CoSeSi (space group P21/c) was studied in r2SCAN, where its net moment equals 0.0 μB per atom.
Within r2SCAN, CeNi4Tl (space group F-43m) (remark: the magnetic order is undecided) is found to have a net moment of 0.1 μB per atom.
CuI (space group Cm) was studied in vdW-DF-cx, where its net moment equals 0.0 μB per atom.
Within r2SCAN+U, Ag3Mn2F7 (space group Amm2) is found to have a net moment of 0.0 μB per atom.
BBe2LiO4 (space group Pc) was studied in r2SCAN, where its net moment equals 0.0 μB per atom.
PaBC (space group I41/amd) was studied in r2SCAN, where its net moment equals 0.0 μB per atom.
Cu2La2Pb (space group P4/mbm) was studied in PBE, where its net moment equals 0.0 μB per atom.
FeCrVO7 (space group Pm) was studied in PBE, where its net moment equals 0.0 μB per atom.
Within PBE+U, CoMnO(AsO4) (space group C2/c) is found to have a net moment of 0.9 μB per atom.
Within optB86b-vdW, Pt3Te2Se4 (space group P3m1) is found to have a net moment of 0.0 μB per atom.
Within PBE, B3V (space group R-3m) is found to have a net moment of 0.0 μB per atom.
AgS3Se (space group C2) was studied in PBE, where its net moment equals 0.0 μB per atom.